Q: What does DFT (PBEsol) give for the (100) facet of lead telluride (PbTe₂) (#140) (3.4-Å-thick slab)?
A: The E_surf is 0.4 J m⁻².

Q: What does r2SCAN meta-GGA give for vanadium rhodium silicide (V₆RhSi) (#200)?
A: The density of states within about 0.4 eV of the Fermi energy is 1.061 states/eV per atom.

Task: estimate the r2SCAN meta-GGA result for a neutral vacancy on the vanadium sublattice in vanadium hafnium tantalum carbide (VHf₂TaC₄) (#166) (32-atom cell, μ_i = μ_i(pure element)).
Answer: defect formation enthalpy ΔH_f 6.6 eV

Q: What does MS1 give for a Ni atom occupying a Zn lattice site in ZnIn₇ intermetallic (#225) (site fraction 1/4)?
A: The density of states within about 0.4 eV of the Fermi energy is 0.497 states/eV per atom.

Task: estimate the DFT-LDA result for Hf₄Mn intermetallic (#87).
Answer: density of states within about 0.4 eV of the Fermi energy 1.070 states/eV per atom

Task: estimate the r2SCAN+SOC result for the (101̄1) facet of Ti₂Ta intermetallic (#191) (6.8-Å-thick slab) (remark: doubtful: the cells may differ in a second way, such as a distortion that only some of them made, so their differences needn't come from the stated change).
Answer: density of states within about 0.2 eV of the Fermi energy 1.864 states/eV per atom

Q: What does DFT (PBEsol) give for the (11-20) surface of FeCo3 (R-3m) (7.4 Å film) (remark: doubtful)?
A: The density of states within about 0.2 eV of the Fermi energy is 1.159 states/eV per atom and the near-E_F spin polarization is -67.11 %.

Task: estimate the r2SCAN+D3(BJ) result for a sheet of W2N3 (P63/mmc) (2 layers).
Answer: average nearest-neighbor distance 2.045 angstrom, separation of the outermost nuclei along the surface normal 12.84 angstrom and average interlayer spacing 7.701 angstrom